crystal, space group, system, method, result
hexagonal YAu₂Zn₃, "P6/mmm, No. 191", -, r2SCAN+rVV10, DOS within ~0.2 eV of EF 0.377 states/eV per atom
Mg6Ag2Pd, P-3m1, -, PBEsol, DOS within ~0.2 eV of EF 0.304 states/eV per atom; Hill-averaged shear modulus GH 24.16 GPa; modulus of elasticity (Hill average) 63.90 GPa; elastic modulus C11 113.8 GPa; elastic modulus C12 52.29 GPa; elastic modulus C13 18.45 GPa
tetragonal HfTiZnCu, "P4mm, No. 99", lattice fixed to that of HfTiAuCu, PBEsol, "DOS within ~0.2 eV of EF 0.414 states/eV per atom; mean Fermi speed 4.307 10⁵ m/s; direction-averaged ωp 3.696 eV; in-plane Drude plasma frequency 4.267 eV; intraband plasma frequency ωp (E ∥ c) 2.138 eV; product of resistivity and electron mean free path, averaged over directions 17.18 10⁻¹⁶ Ω m²"
cubic Ta₃InB, "Pm3̄m, No. 221", -, optPBE-vdW, DOS within ~0.2 eV of EF 1.066 states/eV per atom; elastic modulus C11 202.3 GPa; elastic modulus C12 159.2 GPa; elastic modulus C44 0.10 GPa
tetragonal Au₂In, "I4/mmm, No. 139", -, mBEEF, DOS within ~0.2 eV of EF 0.308 states/eV per atom; mean Fermi speed 11.66 10⁵ m/s
CrB-type ScSi, -, -, HSE06, DOS within ~0.2 eV of EF 0.387 states/eV per atom; mean Fermi speed 5.684 10⁵ m/s
tetragonal NiCu₂, "I4/mmm, No. 139", "uniaxial [110] strain of -2.4%, laterally clamped", HSE06, DOS within ~0.2 eV of EF 0.352 states/eV per atom; mean Fermi speed 8.473 10⁵ m/s; strain energy 4.064 meV/atom; longitudinal stress in uniaxial tension (+) or compression (−) -4.909 GPa
tetragonal SrAgBi, "I4₁md, No. 109", at 4 GPa, PBEsol, DOS within ~0.2 eV of EF 0.377 states/eV per atom